Computed values

| Formula | Theory | Remark | Energy relative to the P63cm phase [meV per atom] |
|---|---|---|---|
| 9R-barium manganite | LDA+U | not the ground state; doubtful: it includes the strain energy of another functional's geometry | -28.51 |